Computed values

gaseous ClNO (name: nitrosyl chloride) was studied in binary-encounter-Bethe (BEB) theory on Hartree-Fock orbitals with an ωB97M-V threshold (remark: not checked against measurements), where its Maxwell-averaged electron ionisation rate coefficient ⟨σv⟩ at T_e = 2 eV equals 9.1e-17 m³/s, its Maxwell-averaged electron ionisation rate coefficient ⟨σv⟩ at T_e = 3 eV equals 8.9e-16 m³/s, its Maxwell-averaged electron ionisation rate coefficient ⟨σv⟩ at T_e = 5 eV equals 6.5e-15 m³/s and its Maxwell-averaged electron ionisation rate coefficient ⟨σv⟩ at T_e = 10 eV equals 3.7e-14 m³/s. Within PBEsol on r2SCAN+rVV10 geometries, an unsupported (001) nanosheet comprising 6 cationic layers of antipolar Pbca-HfO₂ (indices for (a, b, c) = (10.0, 5.2, 5.0) Å, 5 H₂O(ads) per 52 Å² on each side) (remark: not checked against measurements; some molecules are loosely bound and turn easily; sensitive to the arrangement of H) is found to have a magnitude of the vacuum-level step across the film of 0.01 eV. the aqueous cleavage of the W-O bond of WO2(OH)-OWO2OH (a cluster model of WO3) by acetic acid (3 further explicit waters, etchant at 1 mol/L, a path on which the metal first binds the new group) was studied in ωB97M-V/C-PCM//B3LYP-D4 (remark: this method missed its lab check; the change with temperature is unreliable; rough, as its top isn't a saddle; the metal has fewer neighbors than in many solids, so may react far more easily than its film; the metal may hold too few waters; ωB97M-V's barriers on metals are below measured ones; forms with a further bridge, which can be much lower, were left out), where its log10 k (Eyring, per bond, k in s⁻¹, 80 °C, 1 M etchant) equals 3.1. the aqueous oxidation of the Si-Si bond of SiF-Si under the dimer of a nine-atom cage cut from Si(100) and capped with H (a cluster model of silicon) by peracetic acid (stepwise oxidation mechanism, 3 additional explicit waters, etchant concentration 1 mol/L) was studied in r2SCAN-D4/SMD//B3LYP-D4 (remark: this method missed its lab check), where its free energy of the pre-reaction complex with respect to the isolated reactants at 25 °C equals 27.8 kJ mol⁻¹, its relative Gibbs energy of TS1 (Si-O bond forming and H transfer, 25 °C, separated reactants taken as zero) equals 58.6 kJ mol⁻¹, its ΔG(INT) vs. separated reactants (adduct, 25 °C) equals 55.1 kJ mol⁻¹, its free energy of the second transition state (Si–O bond forming, Si–Si and O–O bonds breaking, hydrogen transfer) with respect to the isolated reactants at 25 °C equals 46.7 kJ mol⁻¹ and its ΔG of the product complex vs. separated reactants (25 °C) equals -474.2 kJ mol⁻¹. Within DD-PBE0, nitrogen incorporated in place of oxygen in an amorphous oxide of In, Ga and Zn in the atomic ratio 2:1:1 (on a host O site, original nearest neighbours Zn (1.91 Å), Zn (1.95 Å), In (2.18 Å) and In (2.28 Å)) (remark: a learned potential made the glass; not checked against measurements, and a related check on crystals missed; one site in one model) is found to have an energy change on filling the oxygen vacancy from ½N₂ (charge 0 before and -1 after, Fermi level at the conduction band edge, negative if favourable) of -0.20 eV and an energy change on filling the oxygen vacancy from ½N₂ (charge +2 before and -1 after, Fermi level at the conduction band edge, negative if favourable) of -0.67 eV. Within r2SCAN meta-GGA, heavily phosphorus-doped Si₃Ge (P-4m2, doping concentration 2.5 × 10²⁰ cm⁻³, 2.08% of the Ge sublattice) (long-range-ordered alloy, regularly spaced neutral dopants, constrained to the pristine r2SCAN cell, no SO coupling) (remark: not checked against measurements) is found to have a n/N_D of 1. Within rev-vdW-DF2//r2SCAN+rVV10, the reaction O-H* + HfCl4 → O-HfCl3* + HCl at a full inhibitor layer of butyl(dimethylamino)dimethylsilane (bound by SiMe2(nBu)(NMe2) + H* → SiC6H15* + C2H7N; 2.1 per nm²) on amorphous SiO2 with 4.1 OH per nm² (1.45 nm² cell) (remark: not checked against measurements; one patch of a glass that a learned potential made; the slab has a lower form) is found to have a reaction energy from the separated reactants to the adsorbed products of 0.03 eV. gaseous SiF(OH) (name: fluoro(hydroxo)silicon) was studied in ωB97M-V//ωB97X-D3(BJ) (remark: not checked against measurements; more diffuse functions might bind the anion more; the ion is at best metastable), where its electron affinity (adiabatic) equals -0.15 eV and its vertical detachment energy of the anion equals 0.06 eV.